DFT results

At the r²SCAN level, the (110) face of orthorhombic Rb2TeSe2 in Cmc21 (12.7 Å thick layer) shows an electron affinity (EA) of 2.7 eV. According to HSE, the (100) face of orthorhombic HfSi2C3 in Imm2 (6.4 Å thick layer) has an electron affinity (EA) of 3.1 eV.